First-principles data

| crystal | system | method | remark | closest-contact distance between adsorbate C and surface S atoms not bonded to each other [Å] |
|---|---|---|---|---|
| W(CO)6 on defective single-layer MoS2 (unsupported), with 1 in 16 S sites of the top S layer vacant | non-dissociative adsorption, θ = 0.72 nm⁻² | r2SCAN+rVV10 | at best metastable, as a reacted form is lower in r2SCAN+rVV10 | 3.53 |